Simulation summary

Within PBEsol, the band of the bend of SiH bonded to C and two Si (mixed with the C-Si stretch of SiH bonded to C and two Cl; skeletal bend at C bonded to four Si; the higher in wavenumber of 2 such; one mode per cell) at the reacting site after the step SiH2Cl2(g) → SiHCl2* + H* (at the two atoms of one dimer (bare Si and bare C)) on pristine Si(001)(2×1) (slab model with a cell area of 2.4 nm²) (remark: not checked against measurements; the product may have lower forms; rough, from few k-points) is found to have an infrared intensity (per cell, summed over both in-plane directions) of 0.1 km/mol.
The F_O–Sr_La center in hexagonal La2O3 (ground-state structure at each charge state q) was studied in HSE06 (remark: not checked against measurements), where its lowest principal value of the elastic dipole (positive if it expands the crystal) (charge 0) equals 1.6 eV, its middle principal value of the elastic dipole (positive if it expands the crystal) (charge 0) equals 4.2 eV and its highest principal value of the elastic dipole (positive if it expands the crystal) (charge 0) equals 4.9 eV.
interstitial C near the interface of Al2O3 on 4H-SiC(0001) (4.0 Å into the amorphous Al2O3 from interface 2, the C face, (000-1), of 4H-SiC against Al2O3, bonded to 1 Al + 2 O at charge +2, bonded to 5 Al at charge -4, Fermi level at the VBM of 4H-SiC, against graphite) was studied in HISS (remark: one site in one model; includes a wider rearrangement of the stack; not converged with the cell's size; not checked against measurements), where its formation energy (charge -2) equals 9.02 eV.
Ru(CO)4 on Ru(0001) with 5.0 preadsorbed O atoms per nm² (periodic surface cell of 1.59 square nanometres) was studied in RPBE//rev-vdW-DF2 (remark: the same calculation in rev-vdW-DF2 missed its lab check on clean surfaces; a ligand is bound by another atom than usual), where its adsorption energy (negative if bound) equals -1.57 eV.
Within HISS, the C_Si–H_i center in alpha-quartz O2Si [P3221, No. 154] (M_tot = 1 μ_B at q = 0, M_tot = 0 μ_B at q = -1, metastable state at q = 0) (remark: one charge is never the lowest (negative U)) is found to have a mass-weighted displacement ΔQ between the charge states (0/-1) of 2.49 amu^½ Å and a largest displacement of an atom between the charge states (0/-1) of 0.55 Å.
Within ωB97M-V/SMD//B3LYP-D4, aqueous hydrolysis of the silicon–nitrogen bond by H2O in silicon nitride modeled as the Si(OH)3-NHSi(OH)3 cluster (3 further explicit waters, in pure water, a second alternative to the lowest path found, associative path) (remark: this method missed its lab check; ωB97M-V's Si-N barriers are far below those from measured etch rates) is found to have a Gibbs energy barrier at 25 °C (largest rise from the reactants or any minimum reached first) of 77.2 kJ/mol.
The Ir_i defect in orthorhombic SiTi [Pnma, No. 62] was studied in PBEsol on r2SCAN geometries (remark: not checked against measurements), where its solution energy (against bulk Ir) equals 3.20 eV.
The band of the antisymmetric N-C stretch of CH3 bonded to N (mixed with the rock of CH3 bonded to N; the higher in wavenumber of 2 such; one mode per cell) at the reacting site after the step SiMe3* → SiMe2* + Me* (earlier: SiMe3(NMe2) dissociates at its bond to NMe2) on bare (111)-oriented Al (slab model with a cell area of 1.1 nm²) was studied in r2SCAN+rVV10 (remark: the product may have lower forms), where its mean length of the stretching bonds equals 1.478 Å, its Cartesian force constant between the bond's two atoms (along the bond) equals 17.0 eV/Å² and its share of the named motion in the band equals 48 %.
Within r²SCAN, an O atom (bonded to 4 Zn; 3.37 Å from the defect) at an O vacancy (charge +2; the missing O was bonded to 4 Zn; nearest metals Zn at 2.3 Å, Zn at 2.4 Å, Zn at 2.6 Å, Zn at 3.3 Å and Zn at 3.4 Å) in non-crystalline Ga-Zn oxide of metal composition Ga:Zn = 1:5 (remark: not checked against measurements; a learned potential made the glass; without the cell's charged background, about 0.2 eV higher per unit of positive charge; with the core hole its sign may differ) is found to have an initial-state O 1s binding-energy shift (relative to its element's mean in the defect-free film) of 0.70 eV and an initial-state O 1s binding-energy shift (relative to the same atom without the defect) of 0.41 eV.
Within ωB97M-V//ωB97X-D3(BJ), the gas-phase dissociative electron attachment e⁻ + SbMe2(NEtMe) → SbMe2 + NEtMe⁻ (remark: not checked against measurements) is found to have a thermochemical threshold energy at 0 K of 1.62 eV.
La,H-codoped polar orthorhombic Hf0.5Zr0.5O2 (Pca2₁) with La on 6.25% of cation sites and H on 3.12% of anion sites (unstressed, one Hf15Zr15La2O62H2 SQS, +P to −P along the lowest unconstrained path located, 32 f.u. switched) was studied in r2SCAN+rVV10, where its volume per cation site (at the transition state) equals 33.80 Å³ and its computed band gap (at the transition state) equals 4.32 eV.
the reaction H2* + O* → OH* + H* on Si-terminated Mo5Si3(110) was studied in rev-vdW-DF2 (remark: this method missed its lab check; DFT didn't follow the whole path), where its activation barrier from the separately adsorbed reactants equals 0.90 eV.
Zn on In's site next to a vacancy of In in bixbyite In2O3 [Ia-3] (on the In site with 6 O neighbours at a mean 2.18 Å and the In site with 6 O neighbours at a mean 2.19 Å, net spin 4 μB at charge +2 and 3 μB at charge +1) was studied in HSE06 (remark: the same atoms are lower as another defect; the spin is unsure; such values missed their lab check), where its effective phonon energy (charge +2, along the +2/+1 configuration coordinate) equals 26 meV, its relaxation energy (charge +1, from the geometry of charge +2) equals 1.07 eV, its Huang Rhys factor (charge +1, from the geometry of charge +2) equals 32, its effective phonon energy (charge +1, along the +2/+1 configuration coordinate) equals 30 meV and its emission width at 0 K (electron capture at charge +2) equals 0.47 eV.
the reactant complex of the gas-phase ligand exchange BCl(CH3)2 + Al(CH3)3 → B(CH3)3 + Al(CH3)2Cl (singlet) was studied in ωB97X-D3(BJ), where its B-Cl distance (bond that the reaction breaks) equals 1.82 Å, its B-Cl Mayer bond order (bond that the reaction breaks) equals 1.07, its Al-C distance (bond that the reaction breaks) equals 1.97 Å, its Al-C Mayer bond order (bond that the reaction breaks) equals 1.00, its B-C distance (bond that the reaction forms) equals 3.02 Å and its B-C Mayer bond order (bond that the reaction forms) equals 0.06.
The Be_B–V_N center in hexagonal BN (at the measured lattice, charge +1, spin 1/2, about Cs symmetry, nucleus: N with 3 B at 1.38 to 1.48 Å, 1.38 Å from the atom with the most spin, mean of 2 alike, the higher in isotropic coupling's size of 2 such) was studied in HSE06 (remark: this charge is never the stable one; the sign means little, as η is near 1), where its quadrupole coupling eQVzz/h of ¹⁴N equals 0.55 MHz and its field-gradient asymmetry η equals 0.92.
AlHI* → AlH* + I*, Al/Cu-terminated θ-CuAl2(101) was studied in harmonic transition-state theory on rev-vdW-DF2 (remark: this method missed its lab check on barriers), where its log10 of the forward rate constant in s⁻¹ (200 °C) equals 10.2, its log10 of the forward rate constant in s⁻¹ (300 °C) equals 10.5, its log10 of the forward rate constant in s⁻¹ (400 °C) equals 10.7 and its log10 of the backward rate constant in s⁻¹ (300 °C, per site at unit coverages) equals 9.2.
Within r²SCAN, the Ni_Y defect in cubic O3Y2 (Y site type: 6 × O at mean 2.28 Å, spin polarization 1 μB at q = 0 and 2 μB at q = -1) (remark: such values missed their lab check) is found to have a relaxation energy (charge 0, from the geometry of charge -1) of 1.00 eV, a Huang Rhys factor (charge 0, from the geometry of charge -1) of 23, an effective phonon energy (charge 0, along the 0/-1 configuration coordinate) of 38 meV, a relaxation energy (charge -1, from the geometry of charge 0) of 1.27 eV, a Huang Rhys factor (charge -1, from the geometry of charge 0) of 33 and an effective phonon energy (charge -1, along the 0/-1 configuration coordinate) of 34 meV.
Within PBE0-D3(BJ)/SMD//B3LYP-D4, the aqueous cleavage of the Si-Sb bond of SiH2(OH)-SbH2 (a cluster model of antimony-doped silicon) by water (helped by H3PO4) (3 further explicit waters, etchant at 1 mol/L, direct path with no adduct) (remark: this method missed its lab check) is found to have a Gibbs energy barrier at 25 °C (largest rise from the reactants or any minimum reached first) of 70.1 kJ/mol and a log10 of the Eyring rate per bond in s⁻¹ (25 °C, 1 mol/L of etchant) of 0.5.
The Mo_i defect in hexagonal NbSi2 [P6222, No. 180] was studied in RPBE on r2SCAN geometries (remark: not checked against measurements), where its solution energy (against bulk Mo) equals 4.42 eV.
The Y_Al–H_i center in α-Al2O3 (charge 0, spin 1/2, about C1 symmetry, nucleus: O with 4 Al at 1.85 to 1.98 Å and 1 H at 2.06 Å, 2.06 Å from the atom with the most spin) was studied in r2SCAN on HSE06 geometries (remark: this charge is never the stable one; in a test radical the isotropic part was over 25% off the all-electron value), where its isotropic ¹⁷O hyperfine coupling a equals -40.8 MHz and its axial ¹⁷O hyperfine coupling b (A∥ = a + 2b) equals -9.30 MHz.
A C atom (bonded to H and 2 C, and to Pd of the surface; one of 5 alike) of intact adsorbed aniline on adsorbate-free Pd (111) facet (coverage 0.95 × 10¹⁴ cm⁻²) was studied in RPBE ΔSCF on r2SCAN+rVV10 geometries (remark: not checked against measurements), where its core-level C 1s binding-energy shift (relative to C bonded to H and 2 C in gaseous aniline, a mean over 5 such atoms, after adding the adsorbate-free surface's work function) equals -0.43 eV.
Sodium diffusion by exchange with a vacancy in orthorhombic RhSi [Pnma, No. 62] (Si-substitutional, in a pair with V_Si, axes chosen so that c > a > b) was studied in optB86b-vdW on r2SCAN geometries (remark: the same calculation in r2SCAN missed its lab check), where its activation energy of diffusion at a fixed vacancy concentration equals 0.65 eV.
Within LDA, Ge-doped SrHfO3 perovskite (1 Ge replacing Hf per 8 f.u.) (unstressed P-1 structure, pseudo-cubic axes ordered a ≤ b ≤ c) (remark: the same calculation in r2SCAN+rVV10 missed its lab check; functionals give different space groups) is found to have a soft-mode frequency along a of 209 cm-1, a soft-mode frequency along b of 253 cm-1, a soft-mode frequency along c of 206 cm-1, a soft-mode share of the ionic permittivity along a of 0.13, a soft-mode share of the ionic permittivity along b of 0.11 and a soft-mode share of the ionic permittivity along c of 0.10.
Within r2SCAN ΔSCF, the C_Si–Sc_Si center in 4H-CSi [P63mc, No. 186] (4H polytype, charge -1, on the Si site with 4 C at 1.88 to 1.89 Å, atom: C with 3 Si at 1.82 to 1.83 Å and 1 Sc at 2.12 Å, 2.1 Å from the defect) (remark: such values missed their lab check) is found to have a core-level C 1s binding-energy shift (relative to the same site in the perfect crystal) of -1.42 eV, a core-level C 1s binding-energy shift (relative to the mean over C's sites in the perfect crystal) of -1.45 eV, an initial-state part of the C 1s shift (relative to the same site in the perfect crystal) of -1.37 eV and a final-state (screening) part of the C 1s shift (relative to the same site in the perfect crystal) of -0.05 eV.
Within RPBE, a single Ir adatom at an A step (with a square microfacet) of Ag(111) (remark: the same calculation in r2SCAN+rVV10 missed its lab check on barriers; the adatom is metastable, as it's lower once it enters or rearranges the surface) is found to have a hopping barrier on the upper terrace of 0.132 eV, a hopping barrier along the step's foot of 0.617 eV, a barrier for descending the step by a hop, from its upper edge of 0.818 eV, a Ehrlich-Schwoebel barrier by a hop (descent saddle less terrace saddle) of 0.563 eV, a barrier for descending the step by exchange, from its upper edge of 0.038 eV and a Ehrlich-Schwoebel barrier by exchange (descent saddle less terrace saddle) of -0.216 eV.
Within binary-encounter-Bethe (BEB) theory on G0W0 levels//ωB97X-D3(BJ), gaseous MgO (name: magnesium monoxide) (remark: this method missed its lab check; spin-contaminated) is found to have a peak total electron-impact ionization cross section of 4.85 Å².
Cobalt diffusion by exchange with a vacancy in tetragonal IrO2 [P42/mnm, No. 136] (Ir-site substitutional–vacancy pair, vacancy also on the Ir site) was studied in optB86b-vdW on r2SCAN geometries, where its magnetic moment of Co (in the lowest state) equals 0 μB.
Within HISS, Se on Si's site near the interface of pseudomorphic Si0.75Ge0.25 on Si(001) (2.1 Å into the Si0.75Ge0.25 from interface 1, at a site bonded to 4 Si) (remark: one site in one model; the same calculation in HSE06 missed its lab check) is found to have an effective correlation energy U (charge +1) of 0.39 eV.
Within optB88-vdW//rev-vdW-DF2, the reaction Al(CH3)2* + RuCl4* → Al(CH3)2Cl* + RuCl3* on the Al/Ru-terminated RuAl(110) surface (remark: this method puts whole depositions too far uphill) is found to have a reaction energy (each species adsorbed separately) of 0.40 eV.
A Zn atom (bonded to 3 O; 3.78 Å from the defect) at an O vacancy (charge +2; the missing O was bonded to 3 Ga; nearest metals Ga at 1.8 Å, Ga at 2.2 Å, Ga at 2.5 Å, Zn at 2.9 Å and Zn at 3.8 Å) in amorphous Ga-Zn oxide (Ga:Zn = 1:1) was studied in HSE06 on r2SCAN geometries (remark: such values missed their lab check; a learned potential made the glass; includes a lasting rearrangement of the glass), where its quadrupole coupling C_Q of ⁶⁷Zn equals 49.1 MHz.
The V_As–H_i center in AsGa (net magnetization 1 μB (q = -1), 0 μB (q = -2)) was studied in HSE06 (remark: one charge is never the lowest (negative U); the same atoms are lower as another defect; one vibration describes it poorly; from an extrapolated curve; such barriers missed their lab check, and real ones can be far lower), where its classical capture barrier from the configuration-coordinate curves (hole capture at charge -2) equals 1.50 eV.
Within RPBE ΔSCF on r2SCAN+rVV10 geometries, a surface Ta atom (bonded to 10 Ta, and to 2 C and 2 O of the adsorbate; level with the adsorbate-free surface's top heavy atom; one of 2 alike) beside the adsorbed product of the step W(CO)5* → W(CO)4* + CO* (earlier: W(CO)6 dissociates at its bond to CO) on adsorbate-free Ta (110) facet (coverage 0.81 × 10¹⁴ cm⁻²) (remark: its lab check passed, but had no case like this; the product may have lower forms) is found to have a core-level Ta 4f7/2 binding energy (from the Fermi level, calibrated to one measured line) of 22.30 eV and a core-level Ta 4f7/2 binding-energy shift (relative to the substrate's own line) of 0.73 eV.